1. ordered GeS0.5Te0.5 [P21/m]: rVV10 mean distance from Te to its 3 nearest neighbours 2.850 Å
2. ordered W0.75Mo0.25Te2 [Pm]: PBE+D3(BJ) mean distance from Te to its 3 nearest neighbours 2.761 Å
3. Pt3Te2Se2S2 [P1]: DFT (PBEsol) mean distance from Te to its 3 nearest neighbours 2.629 Å
4. ordered Sb2Se1.5Te1.5 [C2/m]: PBE+D3(BJ) mean distance from Te to its 3 nearest neighbours 3.021 Å
5. WMo3TeS7 [Pm]: PBE+D3(BJ) mean distance from Te to its 3 nearest neighbours 2.812 Å, mean distance from S to its 3 nearest neighbours 2.426 Å
6. Cr5Te3S5 [Cm]: DFT (PBEsol) mean distance from Te to its 3 nearest neighbours 2.635 Å, mean distance from S to its 3 nearest neighbours 2.400 Å
7. Bi2Sb2STeSe4 [Pm]: PBE+D3(BJ) mean distance from Te to its 3 nearest neighbours 2.985 Å, mean distance from Se to its 3 nearest neighbours 2.928 Å
8. Bi4P4Te3S3 [P2/m]: DFT (PBEsol) mean distance from Te to its 3 nearest neighbours 2.861 Å, mean distance from S to its 3 nearest neighbours 2.562 Å